Simulation summary

| Formula | Space group | Theory | Remark | Excess enthalpy over a mechanical mixture of Pmm2 Si₄CGe₃ and Pmm2 Si₄CSn₃ [meV per atom] |
|---|---|---|---|---|
| Si8C2Sn5Ge | Amm2 | DFT (r2SCAN) | doubtful: the cell and its end members may not have kept one structure | 33.16 |